Q: What does PBE+D3 give for In3GaN2As2 (P-4m2) (+2% biaxial strain in the (100) plane, other dimensions held)?
A: The density of states within about 0.4 eV of the Fermi level is 0.186 states/eV per atom.